DFT results

GaAlN2 [P3m1] by HSE06 => computed lowest direct band-gap energy E$_{dir}$ 4.227 eV
La$_4$Ru$_4$Si$_3$Ge [#107] by PET-OMAD-S (machine-learned potential) => shear modulus (VRH average) 37.51 GPa, Young's modulus (Voigt–Reuss–Hill average) 97.10 GPa, highest phonon frequency at q = 0 for the cell used in the calculation 341.6 1/cm, LaRuGe–LaRuSi mixing energy (P4/nmm endmembers as reference) -0.676 meV per atom, polycrystalline Poisson's ratio ν (Hill average) 0.294, longitudinal sound speed in the polycrystalline material 4.190 km/s
CaZn$_2$Si$_2$ [#139] by r2SCAN+SOC => DOS within ~0.4 eV of E$_F$ 0.184 states/eV per atom
Ti8Mo2NiPt [I4/mmm], +0.75% biaxial strain in the (100) plane by PET-OMAD-S (machine-learned potential) (remark: without LO-TO splitting) => highest optical phonon frequency at Γ 278 1/cm